{"compound": "Al on In's site near the interface of amorphous HfO2 on amorphous In2O3", "system": "3.0 Å into the amorphous In2O3 from interface 1", "method": "HSE06", "remark": "one site in one model; shallow levels aren't counted", "stable charge state at the VBM of amorphous In2O3 [e]": 2, "stable charge state at the CBM of amorphous In2O3 [e]": 0.00}